* the reaction Ti(N(CH3)2)2(Cp)* → Ti(N(CH3)2)(Cp)* + N(CH3)2* on Si-terminated C49-TiSi2(021) (axes a < c < b): rev-vdW-DF2 (remark: this method missed its lab check; the saddle has no imaginary mode on a rigid slab) Ea from the adsorbed reactant 0.16 eV
* O-site vacancy in amorphous quaternary In–Ga–Zn–O, In:Ga:Zn = 2:3:1, 174-atom sample no. 1, Fermi level at the conduction band minimum, against ½O2: HISS (remark: a learned potential made the glass; not checked against measurements) combined formation (lowest) and long-range migration energy, E_f + Eb, in the +2 charge state 4.84 eV
* Si₃₀C₁₀O₅₅H₃₀ model of organosilicate glass (SiCOH) with a methyl-to-silicon ratio of 1:3, reaction Si-O + HCl → Si-Cl + H-O of one molecule with one Si-O bond, at one 1.62 Å bond picked for a low transition state, with the attacked Si bonded to 4 O, and the leaving O to 2 Si at an angle of 122° to the bond: PBE0-D3(BJ) on r2SCAN+rVV10 geometries (remark: the glass is a bond-switching model) calculated band gap Eg at Γ of the pristine host (no molecule present) 8.08 eV, calculated band gap Eg of the simulation cell (Γ point, pre-reactive complex) 8.08 eV, calculated E_LUMO − E_HOMO at Γ for the TS cell 7.32 eV, calculated Γ-point electronic gap of the cell in the reaction's final state 7.98 eV
* gas-phase DI process e⁻ + CuF(OH) → 2e⁻ + CuF⁺ + OH: r2SCAN-D4//ωB97X-D3(BJ) (remark: not checked against measurements) minimum energy thermochemically required for the reaction at 0 K 13.59 eV
* gaseous InF3(NHMe2), name: (dimethylamine)trifluoroindium: binary-encounter-Bethe (BEB) theory on Hartree-Fock orbitals with an ωB97M-V threshold (remark: not checked against measurements) electron collisional ionisation rate coefficient in a Maxwellian plasma with kT_e = 2 eV 5.6e-17 m³/s, electron collisional ionisation rate coefficient in a Maxwellian plasma with kT_e = 3 eV 7.7e-16 m³/s, electron collisional ionisation rate coefficient in a Maxwellian plasma with kT_e = 5 eV 7.8e-15 m³/s, electron collisional ionisation rate coefficient in a Maxwellian plasma with kT_e = 10 eV 5.9e-14 m³/s
* amorphous indium gallium zinc oxide with an atomic ratio of In:Ga:Zn = 10:1:1, Ga atom (neighbours O at 1.89, 1.91, 1.95, 1.95 and 1.99 Å; nearest metal In at 2.98 Å), defect-free, quenched sample 2: r²SCAN (remark: not checked against measurements; a learned potential made the glass) initial-state gallium 1s core-electron binding energy minus its mean value in the film without defects 0.02 eV
* amorphous InGaZnO4 of low density (4.75 g/cm³), O atom (bonded to 1 In, 1 Ga and 1 Zn; 3.34 Å from the defect) at interstitial H (charge +1; as a hydroxyl; nearest metals Zn at 2.6 Å, Zn at 2.6 Å and In at 3.1 Å): r²SCAN (remark: not checked against measurements; a learned potential made the glass; without the cell's charged background, about 0.2 eV higher per unit of positive charge; with the core hole its sign may differ) initial-state oxygen 1s core-electron binding energy minus its mean value in the film without defects -0.10 eV, O 1s binding energy shift in the initial-state approximation, relative to the same atom without the defect 0.17 eV
* gaseous TaCl3(NMe2)⁻, singlet, anion of: trichloro(dimethylamido)tantalum: PBE0-D3(BJ)//ωB97X-D3(BJ) (remark: a ground state's spin is unsure) relative electronic energy of the triplet (singlet = 0) 0.02 eV
* hydroxylated (0001) surface of α-Al₂O₃ at a bridging OH coverage of 15.3 nm⁻², gain peak (mostly the O-H stretch of weakly hydrogen-bonded OH bonded to two Al) in the infrared difference spectrum (after less before, reacting groups only, field normal to the surface, 20 cm-1 line width) of the step O-H* + MoF6 → O-MoF5* + HF, 1.4 nm² cell: r2SCAN+rVV10 (remark: not checked against measurements; the product may have lower forms) gain in integrated IR intensity per cell, taken as that of one line of matching height 51 km/mol
* polar o-ZrO₂ with 6.25% of the cations replaced by Sc and 1.56% of the O sites left vacant as compensation, (111) film at +2% biaxial strain, one quasi-random Zr30Sc2O63 cell: GGA-PBEsol (remark: not checked against measurements) mean strain-clamped static permittivity, electronic plus ionic 30.2, static dielectric constant normal to the film at fixed strain 28.9, one third of the trace of the optical dielectric tensor 5.44, static dielectric constant for E ∥ a (long axis), clamped cell 23.6, ε22^S (static) 31.8, clamped static relative permittivity along the polar axis c 35.1
* Mo(110) clean surface, reaction SiH2* → SiH* + H* (further dissociation; following SiH4 → SiH3* + H* and then SiH3* → SiH2* + H*; the grafted Si is bonded to four Mo of the surface), 1.12 nm² cell: RPBE//r2SCAN+rVV10 (remark: not checked against measurements) reaction barrier 0.03 eV, reverse activation energy 0.16 eV
* isolated neutral Ti–Au atom pair, lowest electronic state found, relative to the separate atoms: scalar-relativistic Hartree-Fock (remark: not checked against measurements) energy relative to the separated atoms at R = 2.2 Å -0.030 eV
* (0001) surface of AlN with three fluorine atoms for every four outermost aluminum atoms, surface F atom (bonded to 2 Al; 0.5 Å below the surface's top heavy atom; one of 6 alike): r2SCAN on r2SCAN+rVV10 geometries (remark: the slab has an unscreened polarization field) Bader effective charge of fluorine in the ground state -0.90 e, final-state partial charge on F from Bader analysis, including the charge of the core hole -0.07 e
* Pt₇Cu [#225]: r2SCAN + SOC (remark: not checked against measurements) total Fermi surface area, summed over both spins 51.9 Å⁻², vF (Fermi-surface average) 4.66 ×10⁵ m/s, DOS at EF 1.20 states/(eV atom)
* decomposition of adsorbed Ti(CH₃CH(CH₂)CH₃)Cl₃ to adsorbed Ti(CH₃C(CH₂)CH₃)Cl₃ and an adsorbed hydrogen atom on the aluminum-terminated (110) surface of Al₃Ti: rev-vdW-DF2 (remark: further bonds break past the saddle) transition-state C–H bond length for the bond being broken 1.51 Å, imaginary frequency of the transition state (magnitude, rigid slab) 510 1/cm, q_Bader(ads) at the TS -1.49 e, zero-point energy correction to the forward activation energy -0.13 eV
* amorphous indium gallium zinc oxide with an atomic ratio of In:Ga:Zn = 1:4:1, Zn atom (bonded to 6 O; to 4 O without the defect; 3.45 Å from the defect) at an O vacancy (charge 0; the missing O was bonded to 1 In and 2 Ga; nearest metals In at 1.1 Å, Ga at 1.5 Å, Ga at 3.2 Å, Ga at 3.3 Å and Ga at 3.4 Å): HSE06 on r2SCAN geometries (remark: such values missed their lab check; a learned potential made the glass; includes a lasting rearrangement of the glass) electric quadrupole interaction constant C_Q(⁶⁷Zn) 18.8 MHz
* the reaction CCH2CHC* + O* → CCHCHC* + OH* on Rh(211): harmonic transition-state theory on r2SCAN+rVV10//rev-vdW-DF2 (remark: the same calculation in rev-vdW-DF2 missed its lab check on barriers; the slab's lower magnetic state isn't used) log10 of the site-normalized forward rate constant in s⁻¹ at unit coverages, 200 °C 4.3, log10 of the site-normalized forward rate constant in s⁻¹ at unit coverages, 300 °C 5.9, log10 of the site-normalized forward rate constant in s⁻¹ at unit coverages, 400 °C 6.9, log10 kb (s⁻¹ per site, unit coverages) at 300 °C 0.8
* Rh adatom on free-standing DV-graphene with 4 rim C atoms exchanged for N, where it lands: r2SCAN+rVV10 (remark: this method missed its lab check) d⊥ from the sheet mid-plane 0.00 Å
* amorphous indium gallium zinc oxide with an atomic ratio of In:Ga:Zn = 2:1:1, O atom (bonded to 2 In, 1 Ga and 1 Zn; 2.76 Å from the defect) at interstitial H (charge -1; as H on metal; nearest metals In at 1.8 Å, In at 2.3 Å, Zn at 2.4 Å, Zn at 3.0 Å and Zn at 3.1 Å): HSE06 on r2SCAN geometries (remark: such values missed their lab check; a learned potential made the glass; usually not the lowest form at this charge) ¹⁷O quadrupolar coupling constant C_Q -3.33 MHz
* Ti2SnC MAX phase [P63/mmc], r2SCAN structure: r²SCAN Sharvin conductance per unit area through the (0001) plane 0.322 ×10¹⁵ S/m², Sharvin conductance per unit area through the (101̄0) plane 0.639 ×10¹⁵ S/m², Sharvin conductance per unit area through the (112̄0) plane 0.641 ×10¹⁵ S/m², Sharvin conductance per unit area through the (101̄1) plane 0.642 ×10¹⁵ S/m²
* RuAl [#221], vacancy-assisted Cu migration, on Ru's site, paired with a vacancy of Ru: r²SCAN QTAIM (Bader) net atomic charge of Cu at the saddle point -0.68 e, Cu magnetic moment at the saddle point 0.0 Bohr magnetons, saddle-point relaxation volume 1.6 Å3, minimum Cu-Al distance at the transition state 2.63 Å, minimum Cu-Ru distance at the transition state 2.86 Å
* diamond (C), H at an interstitial site adjacent to a substitutional Al atom (Hᵢ–Al_C), in its lowest form at each charge: HSE (remark: the pair may not be bound) change in charged-state formation energy at EF = VBM, q = -2, hydrostatic ΔV/V = -1.5% 696 meV, change in charged-state formation energy at EF = VBM, q = -2, hydrostatic ΔV/V = +1.5% -684 meV, change in defect formation energy at -2% biaxial strain in the (001) plane, most favorable orientation, charge state -2, Fermi level at the VBM 1044 meV, change in defect formation energy at +2% biaxial strain in the (001) plane, most favorable orientation, charge state -2, Fermi level at the VBM -2265 meV, ΔE_form (-1% strain, uniaxial stress ∥ [110], q = -2, EF at VBM, most stable orientation) 177 meV, ΔE_form (+1% strain, uniaxial stress ∥ [110], q = -2, EF at VBM, most stable orientation) -706 meV
* amorphous indium gallium zinc oxide with an atomic ratio of In:Ga:Zn = 1:3:6, O atom (bonded to 1 In, 1 Ga and 1 Zn; 2.75 Å from the defect) at an O vacancy holding two H (charge +2; as one H on metal and a hydroxyl; the missing O was bonded to 1 In, 1 Ga and 2 Zn; nearest metals Ga at 1.9 Å, Zn at 2.0 Å, Zn at 2.2 Å, In at 3.1 Å and Ga at 3.5 Å): r²SCAN (remark: not checked against measurements; a learned potential made the glass; without the cell's charged background, about 0.2 eV higher per unit of positive charge; with the core hole its sign may differ) initial-state oxygen 1s core-electron binding energy minus its mean value in the film without defects 0.12 eV, O 1s binding energy shift in the initial-state approximation, relative to the same atom without the defect 0.13 eV
* amorphous Si3N4 with 4.3 NH2 and 4.3 NH per nm², reaction N-H* + MoO2(acac)2 → N-MoO2(acac)* + Hacac (MoO2(acac)2 = bis(acetylacetonato)dioxomolybdenum) at a full inhibitor layer of acetylacetone (enol) (bound by Hacac + NH2* → C5H7O2* + NH3; 3.4 per nm²), 1.16 nm² cell: rev-vdW-DF2//r2SCAN+rVV10 (remark: not checked against measurements; from a constrained structure, not a true saddle; its edge-sharing tetrahedra may be unusually reactive; one patch of a glass that a learned potential made; the slab has a lower form) energy of the transition state with respect to the separated reactants 3.81 eV, ΔE‡ shift of the TS level by the inhibitor (inhibited − uninhibited, best site on each) 4.15 eV